crystal	symmetry	theory	DD-r²SCANH direct–fundamental gap difference E$_g$,dir − E$_g$ [eV]
rhombohedral LuOCl (lutetium oxychloride)	R-3m, rhombohedral	DD-r²SCANH with spin-orbit coupling	0.30
tetragonal CuZn$_2$AlSe$_4$	I-4, tetragonal	DD-r²SCANH with spin-orbit coupling	0.00
orthorhombic Li$_2$CO$_3$ (lithium carbonate)	Cmc2$_1$, orthorhombic	DD-r²SCANH	0.25
cubic Na$_2$Pb$_2$S$_3$	I2$_1$3, cubic	DD-r²SCANH with spin-orbit coupling	0.10
trigonal SrPa$_2$O$_6$	P-3m1, trigonal	DD-r²SCANH with spin-orbit coupling	0.05
dolomite-type MgSn(BO$_3$)$_2$	-	DD-r²SCANH with spin-orbit coupling	0.09
orthorhombic Ca$_2$Al$_2$O$_5$ (dicalcium aluminate)	Ima2, orthorhombic	DD-r²SCANH	0.00
triclinic Mg(PO$_2$F$_2$)$_2$·2H$_2$O	P-1, triclinic	DD-r²SCANH	0.00
monoclinic Tl$_2$ZnBr$_4$	P2$_1$/m, monoclinic	DD-r²SCANH with spin-orbit coupling	0.10
orthorhombic Li$_2$B$_4$O$_7$ (dilithium tetraborate)	Pmn2$_1$, orthorhombic	DD-r²SCANH	0.31
KMgBi	P4/nmm	DD-r²SCANH with spin-orbit coupling	0.00
α-zirconium nitride chloride	-	DD-r²SCANH with spin-orbit coupling	0.00
rhombohedral NaLiMg$_2$F$_6$	R3, rhombohedral	DD-r²SCANH	0.01
monoclinic MgF$_2$·5H$_2$O	C2/c, monoclinic	DD-r²SCANH	0.02
tetragonal KTlBr$_2$	P4/mmm, tetragonal	DD-r²SCANH with spin-orbit coupling	0.00
tetragonal Lu$_2$TeO$_6$ (lutetium tellurate)	P4$_2$/mnm, tetragonal	DD-r²SCANH with spin-orbit coupling	0.00
NaLaTiO4	Ama2	DD-r²SCANH with spin-orbit coupling	0.13
LiAlS2	I-42d	DD-r²SCANH	0.00
RaTiO3	R3m	DD-r²SCANH with spin-orbit coupling	0.16
tetragonal CdInAlTe$_4$	I-4, tetragonal	DD-r²SCANH with spin-orbit coupling	0.00
tetragonal KAuCl2	I4/mcm	DD-r²SCANH with spin-orbit coupling	0.79
monoclinic Li$_4$Pt$_5$O$_{12}$	C2/c, monoclinic	DD-r²SCANH with spin-orbit coupling	0.00
dugganite-type Pb$_3$Zn$_3$V$_2$TeO$_{14}$	-	DD-r²SCANH with spin-orbit coupling	0.55
monoclinic Cs$_2$ThO$_3$ (cesium thorate)	C2/m, monoclinic	DD-r²SCANH with spin-orbit coupling	0.00
KAsO3	Pbcn	DD-r²SCANH with spin-orbit coupling	0.00
MgTa2S4	Pnnm	DD-r²SCANH with spin-orbit coupling	0.37
Sr2LuNbO6	P21/c	DD-r²SCANH with spin-orbit coupling	0.00
Cs2Te3	Cmc21	DD-r²SCANH with spin-orbit coupling	0.02
monoclinic IrTeBr	C2/m, monoclinic	DD-r²SCANH with spin-orbit coupling	0.10
monoclinic LuCl$_3$ (lutetium(III) chloride)	C2/m, monoclinic	DD-r²SCANH with spin-orbit coupling	0.09
tetragonal BaPb$_2$F$_6$	I4/mmm, tetragonal	DD-r²SCANH with spin-orbit coupling	0.70
rocksalt rubidium fluoride	-	DD-r²SCANH with spin-orbit coupling	0.12